| formula | symmetry | case | theory | remark | result |
|---|---|---|---|---|---|
| Pt2RhZn4 | I4/mmm | Rh_Zn⁰ center, 28-atom simulation cell, with respect to the elemental phases | LDA | doubtful: it includes the strain energy of another functional's geometry | E_f 1.5 eV |
| CNb2P | P6_3/mmc | - | r²SCAN | - | electronic DOS in a window of about ±0.4 eV centered on the Fermi energy 0.331 states/eV per atom |
| TaRhP | Pnma | (001) surface, 10.7 Å film | r²SCAN+D3(BJ)-ATM | - | surface energy σ 2.5 J m-2 |
| BaCaSb2Zn | Cmc2_1 | Te_Sb center (8-fold site), 1-in-12 replacement | r²SCAN | doubtful | substitution energy E_sub -0.5 eV |
| CdGa4Sb4Se | Cm | Bi_Se center, 1-in-4 replacement | LDA | - | calculated ε(lowest unoccupied) − ε(highest occupied) 0.000 eV |
| BaGa3Pt (1 0 0) | I4mm | 11.2 Å thick | r²SCAN+D3(BJ)+SOC | - | workfunction 3.5 eV |
| O6PbSnTi2 | I4mm | - | r²SCAN | - | atomic volume 13 Å^3/atom |
| Ca3Al2O6 | I4/mmm | (101) surface, 3.6 Å film | HSE06 | - | electron affinity χ 1.9 eV |
| CrHO2 | Cc | - | MS-PBEl | - | maximum local spin moment 2.817 μB |
| Ag2Au3 | P4/m | Vac_Au⁰ center (next to 4 Ag and 8 Au), cell size N_atoms = 30 | r²SCAN | - | electronic DOS in a window of about ±0.4 eV centered on the Fermi energy 0.257 states/eV per atom |
| As2BaMnO8 | C2/m | Vac_O⁰ center (site 1 of 3), 36-atom simulation cell, with respect to the elemental phases | r²SCAN+rVV10 | not the ground state; doubtful: it includes the strain energy of another functional's geometry | E_f 2.6 eV |
| IrO4Sc (0 1 0) | P2_1/c | 7.6 Å thick | HSE06 | doubtful | calculated lowest direct bandgap 0.508 eV |
| TaV2W3 (1 0 1) | P4/mmm | 11.8 Å thick | HSE06 | - | electronic DOS in a window of about ±0.2 eV centered on the Fermi energy 0.575 states/eV per atom |
| TiCoPtAl | R3m | Sc substituting for Ti, 1 in 8 | SOGGA11 | - | substitution energy E_sub 0.0 eV |
| Pt2Pd3Cu | P4/mmm | (110) surface, 5.8 Å film | PBEsol | - | electronic DOS in a window of about ±0.2 eV centered on the Fermi energy 1.595 states/eV per atom |
| AgCuSb | P4/nmm | - | r²SCAN+SOC | - | atomic volume 19 Å^3/atom |